PBEsol ΔSCF on r2SCAN+rVV10 geometries gives a surface N atom (bonded to 2 Si, and to W of the adsorbate; 0.2 Å below the adsorbate-free surface's top heavy atom) beside the adsorbed product of the step WF5* → WF4* + F* (earlier: WF6 dissociates at its bond to F) on bare β-Si₃N₄ (0001) surface (θ = 0.67 nm⁻²) (remark: its lab check passed, but had no case like this; the surface is metastable, as it has a lower form; the product may have lower forms; less sure, as electrons probably drifted into a level that the hole pulls down) a N 1s binding energy (referenced to the vacuum level of the adsorbate-free surface, calibrated to one measured line) of 403.80 eV and a XPS chemical shift of N 1s from the substrate component of 0.99 eV.
r2SCAN ΔSCF on r2SCAN+rVV10 geometries predicts that an N atom (bonded to 3 C, and to Hf of the surface) of intact adsorbed NMe3 on fluorinated monoclinic HfO₂(-111) surface (18.3 F/nm²) (θ = 0.76 nm⁻²) (remark: its lab check passed, but had no case like this; the surface is metastable, as it has a lower form; a bond of the surface opens) has a N 1s binding energy (referenced to the vacuum level of the adsorbate-free surface, calibrated to one measured line) of 406.67 eV.